First-principles data

1. As3 In5 Se3 (space group Pmm2): r²SCAN+rVV10 free path beyond which half of the heat is carried at 300 K by the Boltzmann equation in r2SCAN 36.7 nm, mean lattice thermal conductivity with one isotope of each element at 300 K by the Boltzmann equation in r2SCAN 3.28 W/(m K), share of the heat-carrying phonons' scattering that is by four-phonon collisions at 300 K by the Boltzmann equation in r2SCAN 32.6 %
2. Be2 C3 Si2 (1 1 6) (space group I-4m2): r²SCAN surface energy 2.36 J/m²
3. Br3 K1 Mg1 (space group R-3): r²SCAN formation energy -1.80 eV per atom
4. Nb1 Se3 Tl1 (space group Pnma): r²SCAN+rVV10 theoretical band gap 0.25 eV
5. B12 Fe1 Ru5 (space group P-62m): GGA-PBEsol formation energy -0.31 eV per atom
6. Hf1 Ir1 Sn1 (3 3 1) (space group F-43m): r²SCAN surface energy 1.71 J/m²
7. C1 N1 Ti2 (space group R-3m): r²SCAN density 5.16 g/cm³, energy above competing phases 8 meV/atom, cohesive energy 6.93 eV/atom, states at Fermi level 0.33 per eV per atom
8. Al4 Ga1 Mo1 (space group C2221): r²SCAN volume 15.2 Å³ per atom
9. In1 N1 Y3 (2 1 0) (space group Pm-3m): r²SCAN work function 3.23 eV
10. MoGeSi (space group P4/nmm): r²SCAN formation energy -0.27 eV per atom
11. Ba1 Eu1 F4 (space group I41/amd): r²SCAN bulk modulus 68 GPa
12. β-divanadium pentoxide (space group P21/m), temperature: 900, bands: hse06, carriers: electrons, doping: 19: strained cells' levels (r²SCAN, without spin-orbit coupling) electrons' deformation potential 0.9 eV